- Cu2HgSnS4 [I-4]: r²SCAN+rVV10 bulk modulus 75 GPa
- ThHf4C5 [R-3m]: r2SCAN bulk modulus 215 GPa
- Ga4GeC4 [P63mc]: r2SCAN bulk modulus 154 GPa
- MgIrSn [Pnma]: r2SCAN bulk modulus 94 GPa